First-principles data

1. diamond cubic Si (space group Fd-3m), Ga on Si's site next to Te on Si's site, charge 0, spin 1/2, about C3v symmetry, nucleus: Si with 4 Si at 2.35 to 2.36 Å, 5.77 Å from the atom with the most spin, mean of 3 alike: HSE06 (remark: the cell is far too small for this state; sensitive to the k-mesh; the isotropic part lacks core polarization) isotropic part of the ²⁹Si hyperfine tensor -22.2 MHz, anisotropic HF interaction constant b for ²⁹Si (defined by A∥ = a + 2b) -0.20 MHz
2. Si2N2O (space group #36), F at the O position paired with P at the Si position, charge -1, spin 1/2, about C1 symmetry, nucleus: Si with 1 O at 1.62 Å, 3 N at 1.71 to 1.74 Å and 1 P at 2.49 Å, 2.49 Å from the atom with the most spin: PBEsol on HSE06 geometries (remark: this charge is never the stable one; the isotropic part lacks core polarization) isotropic part of the ²⁹Si hyperfine tensor -3.38 MHz, anisotropic HF interaction constant b for ²⁹Si (defined by A∥ = a + 2b) -7.08 MHz
3. 4H-SiC, C on the Si site paired with Cl at the C position, 4H polytype, charge 0, spin 1/2, on the hexagonal site of C and the quasi-cubic site of Si, about Cs symmetry, nucleus: Si with 4 C at 1.88 to 1.89 Å, 2.65 Å from the atom with the most spin: DD-PBE0 on HSE06 geometries (remark: the isotropic part lacks core polarization) isotropic part of the ²⁹Si hyperfine tensor -23.6 MHz, anisotropic HF interaction constant b for ²⁹Si (defined by A∥ = a + 2b) -1.20 MHz
4. α-quartz SiO2, C at the Si position paired with S at the O position, charge -1, spin 1/2, about C1 symmetry, nucleus: Si with 4 O at 1.60 to 1.62 Å, 2.71 Å from the atom with the most spin: r²SCAN on HSE06 geometries (remark: a lower, rearranged state exists; the isotropic part lacks core polarization) isotropic part of the ²⁹Si hyperfine tensor -8.52 MHz, anisotropic HF interaction constant b for ²⁹Si (defined by A∥ = a + 2b) -1.92 MHz